Crystal  Symmetry  Method  net magnetization [Bohr magnetons per atom]
AgNbSe₃  Cmcm, orthorhombic  r2SCAN+rVV10  0.00
UIr₃B₄  P6₃/m, hexagonal  r2SCAN  0.00